{"formula": "Y6Pt2Al", "sg": "#71", "case": "(100) surface", "xc": "r2SCAN", "ΔE_ads of undissociated CH4 at the r²SCAN level [eV]": -0.16}
{"formula": "Fe3Rh4Ge", "sg": "#123", "xc": "r2SCAN", "calculated density [g/cm3]": 10.15, "decomposition energy (negative if stable) [meV/atom]": 20, "cohesion energy [eV per atom]": 5.26, "electronic density of states at the Fermi level N(EF) [per eV per atom]": 0.37}
{"formula": "CaCu4Sn2", "sg": "I4/mcm", "xc": "r2SCAN", "remark": "−0.18 eV on another face", "H adsorption energy (r2SCAN) [eV]": -0.388}
{"formula": "Ni2Co3O8", "sg": "Imm2", "xc": "r2SCAN", "formation enthalpy [eV per atom]": -1.17}